Computed values

Calculations on the reaction Ir(EtCp)(chd)* → Ir(cyclo[C(CH2CH2)CHCHCHCH])(chd)* + H* on Ir(100) (chd: 1,3-cyclohexadiene) with RPBE//rev-vdW-DF2 (remark: this method puts whole depositions too far uphill; an adsorbed state has a lower form, perhaps behind a barrier; an adsorbate's ring lies on the surface, and has nearly left its metal) yield a reaction energy relative to isolated adsorbed species, without coadsorbate interactions of -2.42 eV.
Calculations on vacancy-mediated migration of Mg in tantalum heminitride [P-31m] (substitutional on the Ta site, paired with V_Ta) with RPBE on r2SCAN geometries (remark: not checked against measurements; activation energies built on it missed their lab check) yield a migration energy in the (001) plane of 3.61 eV, an upper bound on the migration barrier for three-dimensional diffusion of 4.16 eV and a highest transition-state energy among the impurity hops, referenced to the ground-state impurity–vacancy complex of 1.50 eV.
With PBEsol on HSE06 geometries, we obtain for the Be_In defect in bixbyite diindium trioxide [Ia-3] (charge state +1, S = 1, In site with 6 O neighbors at 2.19 Å on average, approximate C1 symmetry) (remark: a lower, rearranged state exists) a summed spin population Σρ(Be) of 0.00 electrons, a summed spin population Σρ(In) of -0.04 electrons and a summed spin population Σρ(O) of 2.04 electrons.
With HSE06 on r2SCAN+rVV10 geometries, we obtain for polar o-HfO2 with 12.5% of the cations replaced by Tb and 3.12% of the O sites left vacant as compensation (zero external stress, single Hf28Tb4O62 SQS cell, concerted ferroelectric switching via tetragonal geometry) (remark: 4f levels left out) a calculated bandgap (at the transition state) of 5.59 eV.
With DD-PBE0 on HSE06 geometries, we obtain for the C_i–Ti_Si complex in 4H-carborundum [P63mc] (4H polytype, charge -1, spin 1/2, on the quasi-cubic site of Si, about Cs symmetry, nucleus: C with 1 C at 1.38 Å, 2 Si at 1.80 to 1.81 Å and 1 Ti at 2.08 Å, 1.38 Å from the atom with the most spin) a ¹³C isotropic hyperfine parameter a_iso of -14.7 MHz, a ¹³C anisotropic hyperfine parameter b (A∥ = a + 2b) of 7.90 MHz and an integrated spin magnetization in the atom's Voronoi volume of 0.069 electrons.
Calculations on ClF3 on clean Pd(111) (coverage 0.95 per nm², reacted: split into Cl (on Pd) and 3 × F (on Pd), 3 Cl-F bonds opened) with r2SCAN+rVV10 yield a shortest Cl(adsorbate)-Pd(surface) bond length of 2.40 Å and a shortest F(adsorbate)-Pd(surface) bond length of 2.13 Å.
Calculations on an O atom (bonded to 2 In and 2 Ga; 2.99 Å from the defect) at interstitial H (charge -1; as H on metal; nearest metals Ga at 1.8 Å, In at 1.9 Å, Ga at 2.5 Å, Ga at 2.9 Å and Ga at 3.1 Å) in amorphous indium gallium oxide with an atomic In:Ga ratio of 2:1 with LAK on r2SCAN geometries (remark: such values missed their lab check; a learned potential made the glass; usually not the lowest form at this charge; the sign means little, as η is near 1) yield a ¹⁷O quadrupolar coupling constant C_Q of -1.27 MHz.
Calculations on the reaction O-Mn(C5H5)* + H2 → O-MnH* + CpH (co-reactant's ligand exchange; following O-H* + MnCp2 → O-Mn(C5H5)* + CpH; the grafted Mn is bonded to one O and one OH of the surface) on alpha-cristobalite SiO2 (101) surface, single silanol coverage 4.9 /nm² (slab model with a 1.63 nm² lateral cell) with RPBE//r2SCAN+rVV10 (remark: not checked against measurements; the reference surface isn't in its lowest form; the reference surface relaxed to a lower form) yield an adsorption energy before reaction (negative if bound) of 0.08 eV.